First-principles data

Calculations on tetragonal UZr4N5 (I4/m, #87) with r²SCAN yield a mean Bader charge (U) of 1.94 e, a mean Bader charge (Zr) of 1.91 e and a mean Bader charge (N) of -1.91 e.
Calculations on hexagonal YCoAl (P-62m, #189) with r²SCAN yield a resistivity times mean free path along worst axis of 50.3 ×10⁻¹⁶ Ω m².
With r²SCAN, we obtain for monoclinic Sc2NiPdBi2 (Pm, #6) a volume of 21.3 Å³ per atom.
With r²SCAN, we obtain for orthorhombic Cu3P4S3I3 (Pnma, #62) a r2SCAN gap without the coupling of 1.61 eV.